DFT results

Within r2SCAN+rVV10, KAgMgS2 in P2/c is found to have a m<sub>e</sub>* at 15° from the (100) plane normal of 0.38 m0, an effective mass of electrons at an angle of 15° to the crystallographic c axis of 0.47 m0 and a conduction-band effective mass along b of 0.76 m0.
K3Ho3ZrSe8 in R-3m was studied in r2SCAN+rVV10, where its m<sub>e</sub>* in the ab plane equals 0.64 m0 and its electron effective mass along c equals 1.8 m0.
Within DFT (r2SCAN), ZnSnAsP in I2<sub>1</sub>2<sub>1</sub>2<sub>1</sub> is found to have a conduction-band effective mass along b of 0.066 m0, an electron effective mass along [100] of 0.067 m0 and an electron effective mass along c of 0.072 m0.
Within DFT (r2SCAN), α-CuAlCl<sub>4</sub> is found to have a m<sub>e</sub>* in the ab plane of 0.44 m0 and an electron effective mass along c of 0.40 m0.
Within r2SCAN+rVV10, KNaLaCl5 in C2/c is found to have an electron effective mass along c of 35 m0.
Within r2SCAN+rVV10, C13H10Cl2N2PdS in P-1 is found to have a m<sub>e</sub>* (27° from [100]) of 14 m0 and an electron m* at 4° relative to [101] of 44 m0.
Rb<sub>5</sub>PTe in P4/mmm was studied in r2SCAN+rVV10, where its m<sub>e</sub>* in the ab plane equals 0.22 m0 and its electron effective mass along c equals 0.25 m0.
Bi<sub>6</sub>ScNb<sub>3</sub>O<sub>18</sub> in P1 was studied in DFT (r2SCAN), where its conduction-band effective mass along b equals 0.66 m0 and its electron effective mass along [100] equals 1.3 m0.
Within r2SCAN+rVV10, C12H10Co2O11S2 in C2/c is found to have a m<sub>e</sub>* (5° from [100]) of 2.5 m0, a conduction-band effective mass along b of 8.6 m0 and an electron effective mass m<sub>e</sub>* at 5° from the (001) normal of 49 m0.
CsRbAu<sub>2</sub>O<sub>2</sub> in Amm2 was studied in r2SCAN+rVV10, where its electron effective mass along [100] equals 0.65 m0, its conduction-band effective mass along b equals 0.71 m0 and its electron effective mass along c equals 2.0 m0.
Within r2SCAN+U, Sr<sub>2</sub>MnTiO<sub>5</sub> in Ima2 is found to have an electron effective mass along c of 0.52 m0 and a conduction-band effective mass along b of 0.54 m0.
Within r2SCAN+U, SrCr<sub>2</sub>(SeO<sub>3</sub>)<sub>4</sub> in P2/m is found to have a conduction-band effective mass along b of 5.6 m0, an electron m* at 21° relative to [10−1] of 8.8 m0 and an electron m* at 21° relative to [101] of 18 m0.